Task: estimate the HSE06 result for the Nb_{Zr}-N_{O} associate in baddeleyite (ZrO2) (charge -1, spin 1/2, on the O site with 4 Zr at a mean 2.21 Å, about C1 symmetry, nucleus: Zr with 7 O at 2.05 to 2.28 Å, 3.43 Å from the atom with the most spin) (remark: hardly checked against measurements for such a metal; the isotropic part lacks core polarization).
Answer: b(⁹¹Zr) (axial hf coupling, A∥ = a + 2b) 0.52 MHz